DFT results

formula; symmetry; functional; remark; alloy formation enthalpy from the I4/mmm parent compounds Ir4Rh3 and Ir4Ag3 [meV/atom]
Ir8Ag5Rh; Amm2, no. 38; r²SCAN+SOC; doubtful: it includes the strain energy of another functional's geometry; 63.32